DFT results

With DFT-r2SCAN, we obtain for an ordered alloy with Pb substituting for 1 of 16 Si atoms in elemental silicon (space group Fd-3m) (cell formula Si<sub>15</sub>Pb, SG F-43m, charge 0, shear plane (111), shear direction [11-2], other σ<sub>ij</sub> = 0) a distance between the Si-Pb neighbours that the load stretches most (at 17.5% shear strain) of 2.580 Å, a distance between the Si-Pb neighbours that the load stretches most (at 21% shear strain) of 2.598 Å, a distance between the Si-Pb neighbours that the load stretches most (at 24.5% shear strain) of 2.615 Å, a distance between the Si-Pb neighbours that the load stretches most (at 28% shear strain) of 2.634 Å, a distance between the Si-Pb neighbours that the load stretches most (at 31.5% shear strain) of 2.656 Å and a distance between the Si-Pb neighbours that the load stretches most (at 35% shear strain) of 2.680 Å.

With ωB97M-V/SMD//B3LYP-D4, we obtain for the aqueous reaction SiHF(SiH3)2 + H2O2 → SiHF(SiH3)(OSiH3) + H2O (undissociated molecules at 1 mol/L in pure water, no explicit solvent) (remark: checked against only a few measurements) a Gibbs energy of reaction at 25 °C of -527.6 kJ/mol and an electronic energy of reaction of -545.0 kJ/mol.

Calculations on interstitial H in amorphous InGaZnO4 (cooled at 270 K/ps) (168-atom sample no. 5, Fermi level at the conduction band minimum, against ½H2) with DD-PBE0 (remark: a learned potential made the glass; the activation energy is too high, to judge by measurements; the highest saddle's energy is only estimated) yield a lowest formation energy plus long-range migration barrier (charge +1) of 0.50 eV.

With rev-vdW-DF2//r²SCAN+rVV10, we obtain for the etch step (*O)2HfF2 + HF(g) + H2O(g) → (*O)HfF3 + *OH + H2O(g) (HF breaking the Hf-O back bond, with H2O as the proton's relay; once the site has reacted with 1 HF; Hf in place of the reacting Si atom; the site also has a dative bond to *OH) on α-cristobalite SiO<sub>2</sub>(101) surface with 4.9 single silanols/nm² (simulation box with 1.63 nm² in-plane area) (remark: not checked against measurements; other bonds change too) a reaction energy (from the separated reactants to the separated products, at the best site found) of -0.61 eV.

Calculations on the Zr + Bi system (two neutral atoms in free space) (lowest-lying state found, measured from the free-atom dissociation limit) with scalar-relativistic Hartree-Fock (remark: not checked against measurements) yield an interaction energy (0.8 Å apart) of 764.9 eV, an interaction energy (0.9 Å apart) of 474.8 eV and an interaction energy (1 Å apart) of 305.7 eV.

Calculations on W on Hf's site in monoclinic HfO2 (space group P21/c) (net spin 2 μB at charge -2 and 1 μB at charge -3, in a metastable form at charge -2) with DFT-HSE06 (remark: one charge is never the lowest (negative U); the same atoms are lower as another defect; such values missed their lab check) yield a relaxation energy (charge -2, from the geometry of charge -3) of 1.29 eV.

Calculations on the elementary step SiCl<sub>4</sub>* + * → SiCl<sub>3</sub>* + Cl* on NbSi<sub>2</sub>(10-12) with Si termination with harmonic transition-state theory on RPBE//rev-vdW-DF2 (remark: the reactant is unbound in this method, so this means little) yield a log10 of the forward rate constant in s⁻¹ (200 °C) of 4.3, a log10 of the forward rate constant in s⁻¹ (300 °C) of 5.7 and a log10 of the forward rate constant in s⁻¹ (400 °C) of 6.6.

With DFT-r2SCAN, we obtain for a Ni<sub>Ba</sub> center in tetragonal perovskite barium titanium oxide (remark: the perfect host is probably unstable at 0 K) a Bader charge of the Ni atom (defect charge +2) of 1.42 e, a Bader charge of the Ni atom (defect charge +1) of 1.33 e and a Bader charge of the Ni atom (defect charge -1) of 0.79 e.

With r²SCAN+rVV10, we obtain for one Mo atom on suspended single-layer 1H-MoSe<sub>2</sub> with one O substituting for Se on the upper side (remark: not checked against measurements; a trap on the path costs more to leave; from below, a trap on the path costs more to leave; assumes that the spin changes freely) a barrier to pass through the sheet from where it lands (from above) of 0.91 eV and a barrier to pass through the sheet from where it lands (from below) of 0.49 eV.

Calculations on Cl in place of one Si atom 0.3 Å below the Si-terminated C49-TiSi2(021) surface (axes a < c < b, Cl relaxes off the site) with BEEF-vdW on rescaled rev-vdW-DF2 geometries (remark: the same calculation in rev-vdW-DF2 missed its lab check on pure metals; the real surface would probably be partly covered by its own adatoms) yield a substitution energy (Cl taken from gaseous HCl minus ½ H2, Si returned to solid Si) of -0.84 eV and a segregation energy (from the like site 5.1 Å deep, negative if this site is favored) of -3.77 eV.

Calculations on anion-substituted WZ ZnO ([Se] = 4.17% of anions) (Zn<sub>48</sub>O<sub>46</sub>Se<sub>2</sub> cell at its equilibrium lattice parameters) with DFT-r2SCAN (remark: not checked against measurements) yield a lattice constant a of 3.264 Å and a lattice constant c of 5.261 Å.

With r²SCAN+rVV10, we obtain for the reaction Si-O + H2 → Si-H + H-O of one molecule with one Si-O bond in borophosphosilicate glass with a 3:2:14 molar ratio of boron to phosphorus to silicon (model composition Si<sub>28</sub>B<sub>6</sub>P<sub>4</sub>O<sub>75</sub>) (pre-reaction complex at one 1.61 Å bond chosen for a low-energy transition state, attacked Si bonded to 4 O, leaving O bonded to 2 Si, Si–O–Si angle 149°) (remark: the glass is a bond-switching model) a distance from the attacked Si to the leaving O of 1.61 Å, a distance from the attacked Si to the molecule's attacking H of 3.42 Å, a distance from the molecule's attacking H to the transferred H of 0.74 Å and a distance from the leaving O to the transferred H of 3.33 Å.

Calculations on the aqueous cleavage of the Si-Ge bond of SiH2(GeH3)-GeH3 (a cluster model of SiGe) by HF with HCl (3 further explicit waters, etchant at 1 mol/L, its parts already together, direct path with no adduct) with PBE0-D3(BJ)/SMD//B3LYP-D4 (remark: this method missed its lab check) yield a Gibbs energy of the reactant complex relative to the separated reactants (25 °C) of 31.0 kJ/mol, a Gibbs energy of the transition state relative to the separated reactants (Si-F forms, Si-Ge breaks and 3 H transfers, 25 °C) of 119.9 kJ/mol and a Gibbs energy of the product complex relative to the separated reactants (25 °C) of -20.9 kJ/mol.

Calculations on an O atom (neighbours Ga at 1.80 Å (which has 4 O), Zn at 1.96 Å (4 O), Zn at 2.00 Å (4 O)) in amorphous mixed oxide of indium, gallium and zinc in the atomic proportions 1:3:2 (sample 4, generated by quenching, no defect introduced, smeared by 1 eV, energy axis anchored to the peak position measured for ZnO) with LAK with a full core hole on r²SCAN geometries (remark: such values missed their lab check; a learned potential made the glass) yield an onset of the O K-edge absorption (where the cross-section reaches 0.25 Mb) of 531.98 eV, a centroid of the O K-edge absorption (over 528 to 548 eV) of 538.49 eV, a peak energy of the O K-edge absorption (1st of 4 peaks) of 535.3 eV, a peak energy of the O K-edge absorption (2nd of 4 peaks) of 539.4 eV, a peak energy of the O K-edge absorption (3rd of 4 peaks) of 542.1 eV and a peak energy of the O K-edge absorption (4th of 4 peaks) of 544.7 eV.

With PBE0-D3(BJ)/SMD//B3LYP-D4, we obtain for the aqueous cleavage of the Si-C bond of Si(OH)3-CH(SiH3)2 (a cluster model of SiC or SiCO) by acid hydrolysis with H3O⁺ (3 further explicit waters, etchant at 1 mol/L, dissociative path) (remark: this method missed its lab check; probably too high, as the hydronium must stay beside the bond) a Gibbs energy barrier at 25 °C (largest rise from the reactants or any minimum reached first) of 167.4 kJ/mol and a log10 of the Eyring rate per bond in s⁻¹ (25 °C, 1 mol/L of etchant) of -16.5.

Calculations on an O atom (bonded to 3 Ga at 1.85 to 1.96 Å) in amorphous Ga-Zn oxide (Ga:Zn = 5:1) (defect-free, quenched sample 2) with HSE06 on r²SCAN geometries (remark: such values missed their lab check; a learned potential made the glass) yield a quadrupole coupling C_Q of ¹⁷O of 5.82 MHz.

Calculations on W at the Σ3 (112)[1-10] symmetric tilt grain boundary (coherent twin) in bcc Mo (substituting for Mo, 2.74 solute atoms per nm²) with PBEsol + Landauer transport (remark: the same calculation in r2SCAN missed its lab check on pure metals' clean boundaries; the solute hardly binds there; the solute's site lies off the boundary plane; may not be converged) yield a specific resistance added to the clean boundary's of 0.008 fΩ m², a specific resistance of 0.656 fΩ m², a mean electron reflection probability of 44.8 % and a Landauer conductance per area of 0.6835 ×10¹⁵ S/m².

With r²SCAN+rVV10, we obtain for a 2-atom Au cluster on monolayer WS2 (lowest flat-lying form) a shortest Au-Au distance within the cluster of 2.53 Å, a shortest distance to a surface S atom of 2.49 Å, a net Bader charge on the cluster of 0.00 e, a net Hirshfeld spin moment on the cluster of 0.0 μB and an adhesion energy against the free cluster frozen in this shape (positive if bound) of 0.83 eV.

With scalar-relativistic Hartree-Fock, we obtain for the P + Sn system (two neutral atoms in free space) (lowest-lying state found, measured from the free-atom dissociation limit) (remark: not checked against measurements) an interaction energy (0.6 Å apart) of 825.4 eV, an interaction energy (0.7 Å apart) of 504.8 eV, an interaction energy (0.8 Å apart) of 305.0 eV, an interaction energy (0.9 Å apart) of 188.6 eV, an interaction energy (1 Å apart) of 121.0 eV and an interaction energy (1.1 Å apart) of 80.11 eV.

Calculations on the gas-phase dissociative ionization e⁻ + BMe3(AsH3) → BMe3 + AsH3⁺ + 2 e⁻ with CCSD(T)//ωB97X-D3(BJ) (remark: not checked against measurements) yield a thermochemical threshold energy at 0 K of 9.74 eV.

Calculations on the gas-phase dissociative ionization e⁻ + GeMe3(OiPr) → GeMe2(OiPr) + CH3⁺ + 2 e⁻ with B2GP-PLYP-D3(BJ)//ωB97X-D3(BJ) (remark: not checked against measurements) yield a thermochemical threshold energy at 0 K of 13.14 eV.

With PBEsol ΔSCF on r²SCAN geometries, we obtain for a Sb<sub>N</sub> center in beta-trisilicon tetranitride (space group P6<sub>3</sub>/m) (charge +2, on the N site with 3 Si at 1.73 Å, atom: Si with 3 N at 1.69 to 1.70 Å and 1 Sb at 2.36 Å, 2.4 Å from the defect) (remark: such values missed their lab check; the frozen core may make Si's shifts 10 to 20% too large) a core-level Si 2p binding-energy shift (relative to the perfect crystal) of 0.69 eV.

Calculations on N<sub>2</sub> on Si-terminated tetragonal WSi<sub>2</sub>(112) with detailed balance with unit sticking on rev-vdW-DF2 (remark: this method missed its lab check on binding energies) yield a log10 of the desorption rate constant in s⁻¹ (200 °C) of 12.1, a log10 of the desorption rate constant in s⁻¹ (300 °C) of 12.2 and a log10 of the desorption rate constant in s⁻¹ (400 °C) of 12.2.

Calculations on a free-standing 2.99 nm thick (0001) film of Ru (space group P63/mmc) (14 atomic layers, 300 K, current along [11-20], by projection on atomic spheres) with DFT-r2SCAN yield a share of the ballistic conductance (layer 1 from the top) of 9.3 %, a share of the ballistic conductance (layer 2 from the top) of 6.2 %, a share of the ballistic conductance (layer 3 from the top) of 6.8 %, a share of the ballistic conductance (layer 4 from the top) of 6.7 %, a share of the ballistic conductance (layer 5 from the top) of 7.1 % and a share of the ballistic conductance (layer 6 from the top) of 6.7 %.